Simulation summary

HSE06 run on β-gallia (space group C2/m, #12), Co replacing Ga, on the Ga site with 6 O neighbours at a mean 2.00 Å, net spin 1 μB at charge +1 and 0 μB at charge 0 (remark: the spin is unsure) finished: mass-weighted displacement ΔQ between the charge states (+1/0) = 1.09 amu^½ Å, largest displacement of an atom between the charge states (+1/0) = 0.06 Å
r2SCAN+rVV10 on rescaled rev-vdW-DF2 geometries run on Sn in place of one Ti atom 4.5 Å below the Ti(0001) surface (remark: the same calculation in rev-vdW-DF2 missed its lab check on pure metals; magnetic, but relaxed without spin) finished: substitution energy (Sn taken from solid α-Sn, Ti returned to solid Ti) = -1.24 eV
r2SCAN on HSE06 geometries run on gallium(III) nitride (GaN), pair made of Mn replacing Ga and Si replacing Ga, charge 0, spin 5/2, about Cs symmetry, nucleus: N with 3 Ga at 1.90 to 1.91 Å and 1 Mn at 2.07 Å, 2.07 Å from the atom with the most spin, mean of 2 alike (remark: in a test radical the isotropic part was over 25% off the all-electron value) finished: isotropic ¹⁴N hyperfine coupling a = 2.27 MHz, axial ¹⁴N hyperfine coupling b (A∥ = a + 2b) = 0.39 MHz
ωB97M-V/SMD//B3LYP-D4 run on cleavage of the Si–N bond in the cluster model Si(SiH3)3–NHSiH3 of silicon-rich nitride by the anion HF2⁻ in water, 3 further explicit waters, etchant at 1 mol/L, associative path (remark: this method missed its lab check; the change with temperature is unreliable; ωB97M-V's Si-N barriers are far below those from measured etch rates) finished: Gibbs energy barrier at 80 °C (largest rise from the reactants or any minimum reached first) = 54.5 kJ/mol, log10 of the Eyring rate per bond in s⁻¹ (80 °C, 1 mol/L of etchant) = 4.8
rev-vdW-DF2 run on elementary step H2* → 2H* on Ru(0001) in the presence of 2.9 CH2CHCH2* per nm², 1.02 nm² cell finished: H-H distance in the transition state (breaking bond) = 1.11 Å, magnitude of the transition state's imaginary frequency (rigid slab) = 650 cm-1, net Bader charge on the adsorbate in the transition state = -0.16 e
r2SCAN on r2SCAN+rVV10 geometries run on hydrogenated amorphous silicon (a-Si:H) containing 10% hydrogen (H12Si108 supercell), reaction Si-H + NH3 → Si-NH2 + H2 of one molecule with one Si-H bond, at one 1.5 Å bond picked for a low transition state, with the attacked Si bonded to H at 1.50, Si at 2.32, Si at 2.36 and Si at 2.37 Å, and the leaving H to 1 Si (remark: barely checked against measurements; a learned potential made the glass; some cells of the glass have a lower form; probably about 0.2 eV too low, to judge by coupled cluster on molecules; the highest of 2 saddles) finished: transition-state energy (relative to the free gas and the empty glass) = 0.98 eV
HSE06 ΔSCF on r2SCAN+rVV10 geometries run on β-Si3N4(0001) with 6.0 F and 6.0 NH per nm², Cl atom (bonded to Ta; Cl-Ta 2.30 Å; one of 4 alike) of intact adsorbed TaCl5, coverage 0.67 per nm² (remark: not checked against measurements) finished: core-level Cl 2p3/2 binding-energy shift (relative to Cl bonded to Ta in gaseous TaCl5, a mean over 5 such atoms) = -1.39 eV
RPBE//r2SCAN+rVV10 run on Si(100)-(2×1), with one F on each dimer atom, etch step (*Si)2(*SiF)SiF → the surface without it + SiF2(g) (SiF2 leaving, with its neighbour's F; biaxially strained by +2%), 1.23 nm² cell (remark: r2SCAN+rVV10 missed its lab check on barriers; for the first to leave a perfect terrace) finished: activation barrier = 4.38 eV, reverse barrier (from an intermediate) = 0.34 eV, overall barrier (largest rise from any state to a later one, desorption included) = 4.38 eV
r2SCAN+rVV10 on rescaled rev-vdW-DF2 geometries run on N-terminated ε-TaN(10-11) with Cu in place of one N atom 0.8 Å below the surface, Cu relaxes off the site (remark: the same calculation in rev-vdW-DF2 missed its lab check on pure metals) finished: substitution energy (Cu taken from solid Cu, N returned to gaseous NH3 minus 3/2 H2) = 2.13 eV, segregation energy (from the like site 4.8 Å deep, negative if this site is favored) = -4.86 eV
transition-state theory on r2SCAN+rVV10 with PBEsol's prefactor run on a single Al adatom at an A step (with a square microfacet), with W in every second site of its edge, of Al(111) (remark: this method missed its lab check on barriers; the search for paths was incomplete; the adatom is metastable, as it's lower once it enters or rearranges the surface; probably depends on the cell's size; the slab's magnetism may be an artefact; the added element's arrangement is assumed; only a scale, as the barrier is under 3 kT) finished: rate per path of descending the step by exchange (25 °C) = 3.3e+12 s⁻¹, rate per path of descending the step by exchange (100 °C) = 3.3e+12 s⁻¹, rate per path of descending the step by exchange (250 °C) = 3.3e+12 s⁻¹, rate per path of descending the step by exchange (400 °C) = 3.3e+12 s⁻¹
r2SCAN-D4/SMD//B3LYP-D4 run on water-induced Si–O bond rupture in a low-κ organosilicate modeled as a Si(CH3)F2-OSiH3 cluster in aqueous solution, 3 further explicit waters, in pure water, associative path (remark: this method missed its lab check) finished: Gibbs energy of the reactant complex relative to the separated reactants (25 °C) = 20.7 kJ/mol, Gibbs energy of the first transition state relative to the separated reactants (Si-O forms, 25 °C) = 45.3 kJ/mol, Gibbs energy of the intermediate relative to the separated reactants (adduct, 25 °C) = 41.4 kJ/mol, Gibbs energy of the second transition state relative to the separated reactants (Si-O breaks and 3 H transfers, 25 °C) = 60.4 kJ/mol, Gibbs energy of the product complex relative to the separated reactants (25 °C) = 23.2 kJ/mol
rev-vdW-DF2 run on solid C10H14GeN2 (SMILES CC(C)(C)[N]1[Ge][NH]c2ccccc21), molecular crystal, space group P-1, 16 formula units per primitive cell (remark: this method missed its lab check on differences between like compounds; this functional's sublimation energies depend on the pseudopotentials) finished: static sublimation energy (no vibrations) = 99.0 kJ/mol, sublimation enthalpy at 298 K (estimated as the static energy minus 2RT) = 94.0 kJ/mol, energy to separate the crystal into unrelaxed molecules = 99.9 kJ/mol, energy change of a free molecule on relaxing from its shape in the crystal = -0.9 kJ/mol